According to HSE06, Rh7Co intermetallic in Fm-3m (remark: not the ground state) has a density of states within about 0.4 eV of the Fermi level of 0.732 states/eV per atom, a spin polarisation near the Fermi level of -1.56 % and a largest spin moment on one atom of 2.538 μB. At the PBEsol level, Ti2CoAu in P21/m shows a density of states within about 0.4 eV of the Fermi level of 0.911 states/eV per atom. According to r²SCAN, MgScSe2 in P-3m1 has a density of states within about 0.4 eV of the Fermi level of 0.343 states/eV per atom. According to HSE06, HfV6Sn6 in P6/mmm has a density of states within about 0.4 eV of the Fermi level of 0.380 states/eV per atom. According to rVV10, F substituting for Cl in ZrI2Cl in Amm2 (25% F) has a density of states within about 0.4 eV of the Fermi level of 0.600 states/eV per atom. According to optPBE-vdW, FeCoNi in Pnma has a density of states within about 0.4 eV of the Fermi level of 1.324 states/eV per atom, a spin polarisation near the Fermi level of -23.05 % and a largest spin moment on one atom of 2.426 μB. According to r2SCAN+rVV10, CrWN2 (chromium tungsten nitride) in Pmm2 (-1.6% biaxial epitaxial strain on (001), i.e. {10-10} referred to the hexagonal parent cell) has a density of states within about 0.4 eV of the Fermi level of 0.612 states/eV per atom. According to AM05, a Pb-on-Ge substitution in Hf4Co7Ge6 (hafnium cobalt germanide) in Im-3m (substituted fraction x = 1/12) has a density of states within about 0.4 eV of the Fermi level of 0.545 states/eV per atom. At the r²SCAN level, Sc3S4 (scandium sulfide) in I4/mmm shows a density of states within about 0.4 eV of the Fermi level of 0.304 states/eV per atom. At the r²SCAN level, a neutral Cu vacancy (site 3 of 5) in Pt4NiCu11 in Fmmm (32-atom cell) shows a density of states within about 0.4 eV of the Fermi level of 0.625 states/eV per atom. According to HSE06, Pd3TeS2 in R32 has a density of states within about 0.4 eV of the Fermi level of 0.441 states/eV per atom. At the r²SCAN level, a neutral missing Ba atom (next to 2 Au and 1 Rh) in Ba8RhAu2Cu intermetallic in P2/m (24 atoms per supercell) shows a density of states within about 0.4 eV of the Fermi level of 0.698 states/eV per atom. According to BLYP, Au3Al2 intermetallic in Pnma (remark: doubtful) has a density of states within about 0.4 eV of the Fermi level of 0.230 states/eV per atom. According to optPBE-vdW, a W-on-vanadium substitution (14-fold site) in V2Ru3Fe3 intermetallic in R3m (substituted fraction x = 1/8) has a density of states within about 0.4 eV of the Fermi level of 0.885 states/eV per atom, a spin polarisation near the Fermi level of -15.76 %, a net spin moment of the cell of 35.2 μB and a largest spin moment on one atom of 2.834 μB. At the PBEsol level, CuAl2-type In2Cu in I4/mcm shows a density of states within about 0.4 eV of the Fermi level of 0.363 states/eV per atom. At the r²SCAN level, Co6Ga5Ge (cobalt gallium germanide) in Cmmm shows a density of states within about 0.4 eV of the Fermi level of 0.450 states/eV per atom, a spin polarisation near the Fermi level of 21.59 % and a largest spin moment on one atom of 0.637 μB.